When monoclinic Ra3SrCa2Se3Te3 (Cm) is calculated with r²SCAN, the relative permittivity εr (electronic contribution, averaged over directions) is 5.220 and the isotropically averaged refractive index n(λ → ∞) is 2.285.

When K2GeBr4 (C2/m) (+0.5% biaxial strain in the (001) plane) is calculated with r2SCAN+D3(BJ), the relative permittivity εr (electronic contribution, averaged over directions) is 3.708 and the isotropically averaged refractive index n(λ → ∞) is 1.925.